Simulation summary

- Hf3ZrGaSi (hafnium zirconium gallium silicide) (C2, monoclinic): r2SCAN vt (polycrystal) 2.864 km/s, θD from elastic constants 352.4 K
- intermetallic Ni5Al3 (Cmmm, orthorhombic), palladium atom occupying a nickel lattice site (Pd_Ni) (next to 6 Al and 6 Ni), 1 of 20 replaced: HSE06 substitution energy E_sub -0.47 eV
- intermetallic HfNi4Al3 (R-3m, rhombohedral), germanium atom occupying an aluminum lattice site (Ge_Al) (8-fold site), 1 of 12 replaced: r2SCAN lattice constant a 4.141 angstrom, c 20.80 angstrom, ⟨d⟩ from the doped site to its 8 NNs 2.473 angstrom, ΔV/V (per-atom volumes) 0.291 %
- LaAuS2 (lanthanum gold sulfide) (C2/m, monoclinic): HSE03 (remark: doubtful) hole effective mass (harmonic mean over directions) 0.718 m_e
- AlGa3Ti2O10 (aluminum gallium titanium oxide) (Cm, monoclinic): PBEsol CBM effective mass 1.60 m_e
- GeO2(100) slab (Pna21, orthorhombic), 5.2 Å thick: HSE06 γ_surf 0.63 J m-2
- SrSc2In3 (P4/mmm), (101) surface, 13.8 Å film: r2SCAN γ_surf 0.97 J m-2
- intermetallic WPd5Cu4(110) slab (P4/mmm, tetragonal), 3.9 Å thick: HSE06 electron work function 4.75 eV
- alpha-Si3N4 (P31c, trigonal), indium atom occupying a silicon lattice site (In_Si) (site 2 of 2), 1 of 12 replaced: r2SCAN M_tot per cell 1 Bohr magnetons, highest spin magnetic moment among all atomic sites 0.219 Bohr magnetons
- intermetallic Mo5Ir4Ni (P4/mmm, tetragonal): HISS near-Fermi-level density of states (DOS, window half-width ≈ 0.2 eV) 0.383 states/eV per atom
- intermetallic CaZn3Al(100) slab (I4mm, tetragonal), 4.2 Å thick: LDA electron work function 3.70 eV
- intermetallic Ti2PdNi2(100) slab (P4/mbm, tetragonal), 6.7 Å thick: AM05 calculated E_gap 0.00 eV
- α-AlTi3C2, antimony atom occupying a titanium lattice site (Sb_Ti) (3-fold site), 1 of 24 replaced: r2SCAN near-Fermi-level density of states (DOS, window half-width ≈ 0.4 eV) 0.315 states/eV per atom
- PdNiSn2 (P-3m1): MACE-MPA-0 (machine-learned potential) B0 93 GPa
- Zr2WMoS8 (zirconium tungsten molybdenum sulfide) (Pmm2, orthorhombic): LDA near-Fermi-level density of states (DOS, window half-width ≈ 0.4 eV) 0.585 states/eV per atom
- Hf2PtNiSi2 (R3m): PBEsol average volume per atom 17.1 Å³/atom
- Li3LuBr6 (C2), neutral O interstitial, 50-atom cell: HSE06 calculated largest Eg near the Fermi energy 4.285 eV, calculated HOMO-LUMO energy gap ΔEHL 4.285 eV
- Fe2Zr3Si4 (C2/m), (010) surface, 5.8 Å film: r2SCAN γ_surf 1.93 J m-2
- intermetallic Co2NiAg (P4/mmm, tetragonal), iron atom occupying a nickel lattice site (Fe_Ni), 1 of 8 replaced: BEEF-vdW (remark: doubtful: it includes the strain energy of another functional's geometry) substitution energy E_sub -0.08 eV
- LaLuO3 (P3m1), (11-20) surface, 7.5 Å film: HSE06 CBM depth below vacuum 1.23 eV
- CdZn2S3 (cadmium zinc sulfide) (Imm2, orthorhombic), (100) face, 9.7 Å thick: HSE06 ionization energy 6.65 eV
- AlHgCdCuS4 (I-4, tetragonal): r2SCAN CBM effective mass 0.16 m_e
- MgLa12Al3 (P4/mmm), neutral La vacancy (site 4 of 5), 32-atom cell: PBEsol near-Fermi-level density of states (DOS, window half-width ≈ 0.4 eV) 1.239 states/eV per atom
- HfNi6Sn (P4/mmm), neutral Sn-on-Hf antisite, 32-atom cell: r2SCAN near-Fermi-level density of states (DOS, window half-width ≈ 0.4 eV) 0.619 states/eV per atom
- La3Ni3Ge2, (001) film, about 8 Å thick (on the ordered crystal's own axes), with Y for the outermost La: r2SCAN electron work function 4.11 eV
- Ga3In3As5Sb (Pmm2, orthorhombic): r2SCAN+rVV10 calculated HOMO-LUMO energy gap ΔEHL 0.111 eV
- SrHfV2O8 (strontium hafnium vanadium oxide) (P-3m1, trigonal), neutral vanadium interstitial, 36-atom supercell: HISS calculated HOMO-LUMO energy gap ΔEHL 3.225 eV, M_tot per cell 5 Bohr magnetons, highest spin magnetic moment among all atomic sites 1.621 Bohr magnetons
- Ta2WMoS8 (Imm2): LDA near-Fermi-level density of states (DOS, window half-width ≈ 0.4 eV) 0.349 states/eV per atom
- intermetallic Fe10CoPd (C2/m, monoclinic): r2SCAN B0 173 GPa
- intermetallic TaNbMoMn(110) slab (P4mm, tetragonal), 11.0 Å thick: r2SCAN (remark: doubtful: the cells may be in different spin or electronic states, so their differences needn't come from the stated change) γ_surf 2.84 J m-2
- CmO (Fm-3m, cubic): WC (remark: not the ground state) net spin moment 3.24 μB/atom
- Sr2ZrTiO6 (C2/m), neutral Ti-on-Sr antisite, 30-atom cell, from the pure elements: SevenNet-l3i5+D3(BJ) (machine-learned potential) formation energy 3.26 eV